Calculated properties

Q: What does harmonic transition-state theory on RPBE//rev-vdW-DF2 give for the Mo(C6H6)(CO)3* + O* → Mo(C6H6)(CO)2* + CO2* step on the (110) surface of Mo?
A: The lg(k_f/s⁻¹) at 200 °C, site-normalised, unit coverages is -12.3, the lg(k_f/s⁻¹) at 300 °C, site-normalised, unit coverages is -7.9, the lg(k_f/s⁻¹) at 400 °C, site-normalised, unit coverages is -4.7 and the log10 k_b (s⁻¹ per site, unit coverages) at 300 °C is 2.4.

Q: What does harmonic transition-state theory on r2SCAN+rVV10//rev-vdW-DF2 give for the reaction Ru(chd)(CO)3* → Ru(cyclo[CH2CHCHCHCHCH])(CO)3* + H* on Ru(0001) precovered with 10.1 O per nm² (1.59 nm² cell, chd: 1,3-cyclohexadiene) (remark: the same calculation in rev-vdW-DF2 missed its lab check on clean surfaces' barriers)?
A: The 200 °C forward rate constant, log10(k/s⁻¹) is -2.4, the 300 °C forward rate constant, log10(k/s⁻¹) is 1.0, the 400 °C forward rate constant, log10(k/s⁻¹) is 3.4, the log10 k_b (s⁻¹ per site, unit coverages) at 300 °C is 1.3 and the log10 of the reactive uptake coefficient at 300 °C, excluding site blocking by the layer is -0.4.